Computed values

the gas-phase ligand exchange Ir(Me-amd)(CO)2 + AlCl3 → IrCl(CO)2 + Al(Me-amd)Cl2 (Me-amd: N,N'-dimethylacetamidinate) was studied in PBE0-D3(BJ)//ωB97X-D3(BJ) (remark: not checked against measurements), where its molar reaction enthalpy Δ_rH at T = 298 K equals -5.2 kJ mol⁻¹.
the gas-phase ligand exchange TiH3Br + SiH4 → TiH4 + SiH3Br was studied in PW6B95-D3(BJ)//ωB97X-D3(BJ) (remark: not checked against measurements), where its molar reaction enthalpy Δ_rH at T = 298 K equals 130.6 kJ mol⁻¹.
the exchange reaction SnCl2(g) + BBr3(g) → SnBrCl(g) + BBr2Cl(g) was studied in ωB97M-V//ωB97X-D3(BJ) (remark: not checked against measurements), where its molar reaction enthalpy Δ_rH at T = 298 K equals -22.5 kJ mol⁻¹, its ΔG of reaction at 100 °C and 1 bar equals -27.8 kJ mol⁻¹, its ΔG of reaction at 200 °C and 1 bar equals -29.2 kJ mol⁻¹, its ΔG of reaction at 300 °C and 1 bar equals -30.5 kJ mol⁻¹ and its ΔG of reaction at 400 °C and 1 bar equals -31.9 kJ mol⁻¹.
the gas-phase abstraction Pt(CH3)3Cp + F → Pt(CH2)(CH3)2Cp + HF was studied in r2SCAN-D4//ωB97X-D3(BJ) (remark: the same calculation in ωB97M-V missed its lab check on transition metals' reaction enthalpies), where its molar reaction enthalpy Δ_rH at T = 298 K equals -159.9 kJ mol⁻¹.